Crystal; Space group; Case; Functional; Remark; Result
TiTaNbMo₆(010) slab; Fmm2, no. 42; 13.3 Å film; DFT-r2SCAN; -; workfunction 4.61 eV
Na₂Li₂SrP₂(112̄0) slab; R3̄m, no. 166; 6.6 Å film; DFT-r2SCAN; -; ionization energy 3.57 eV
Si2C; I41/amd; (110) surface, 8.0 Å film; BLYP; doubtful: it includes the strain energy of another functional's geometry; γ_surf 1.57 J m-2
AuCoF₆; -; nickel dopant on a cobalt site in a sheet, 1 in 4; vdW-DF-cx; -; "net spin magnetization integrated over the cell 13 μ_B; maximum local spin moment 2.924 μ_B"
Ag3AsO4; R3c; S substituting for O (1-fold site), 1 in 16; DFT (LDA); -; calculated HOMO-LUMO gap 0.163 eV
Pd₅CuAl₆; P2/m, no. 10; neutral palladium on the aluminum site (8-fold site), 24-atom cell; DFT-r2SCAN; -; mean density of states in a window of roughly ±0.4 eV centred on E_F 0.287 states/eV per atom
Zr₃TiRh₄; P4/mmm, no. 123; hafnium dopant on a zirconium site (12-fold site), 1 in 12; DFT-PBEsol; -; mean density of states in a window of roughly ±0.4 eV centred on E_F 0.986 states/eV per atom
AlB2-type ScB2; P6/mmm; Sr substituting for Sc, 1 in 8; r²SCAN+SOC; -; mean density of states in a window of roughly ±0.4 eV centred on E_F 0.283 states/eV per atom
TaV₂Si₆; C222, no. 21; neutral vacancy on the vanadium sublattice, 36-atom cell, from the pure elements; DFT-PBEsol; -; E_form 3.40 eV
MgCdZnO3; P63mc; -; DFT-r2SCAN; -; "lattice parameter a 3.334 Å; length of lattice vector c 16.46 Å"
MgNiP; P6₃/mmc, no. 194; tellurium dopant on a phosphorus site, 1 in 8; mBEEF; -; mean density of states in a window of roughly ±0.4 eV centred on E_F 0.438 states/eV per atom
BZrN₂Cl; I4̄m2, no. 119; -; DFT-PBEsol; -; "harmonic average of the effective mass of holes over crystal directions 1.056 mₑ; arithmetic mean of the Voigt and Reuss shear moduli 34.09 GPa; polycrystalline Young's modulus (Hill) 94.70 GPa; C11 180.8 GPa; C12 129.4 GPa"